{"formula": "tetragonal NbB", "sg": "I4_1/amd", "xc": "r²SCAN", "shear modulus μ [GPa]": 201, "tensile modulus [GPa]": 485}
{"formula": "Ni26Rh2Pd6Pt43Zn", "sg": "P3", "xc": "r²SCAN", "formation energy [eV/atom]": -0.13}
{"formula": "tetragonal Ti3SnO8", "sg": "P-4m2", "xc": "r²SCAN", "computed E_g (direct) [eV]": 2.73}
{"formula": "Ag4SCl2", "sg": "Fd-3m", "case": "(100) surface", "xc": "r2SCAN+rVV10", "remark": "the crystal distorts in a learned potential", "E_vac − E_VBM (semilocal DFT) [eV]": 6.34, "electron affinity χ from a semilocal functional [eV]": 5.36}